Computed values

Within r2SCAN, an AlPd<sub>5</sub>Si(100) slab (No. 123) (terminated by Pd<sub>3</sub>Si over Pd<sub>2</sub>Al and, on the other side, terminated by Pd<sub>2</sub>Al over Pd<sub>3</sub>Si) is found to have an average surface energy of the two slab faces of 1.63 J/m² and a mean surface stress (f<sub>xx</sub> + f<sub>yy</sub>)/2 (tension positive) of 1.7 N/m.
Within r2SCAN, a CdNi<sub>4</sub>Yb(100) slab (No. 216) (terminated by 2 Ni over Yb and, on the other side, terminated by Cd over 2 Ni) is found to have an average surface energy of the two slab faces of 1.87 J/m² and a mean surface stress (f<sub>xx</sub> + f<sub>yy</sub>)/2 (tension positive) of 0.9 N/m.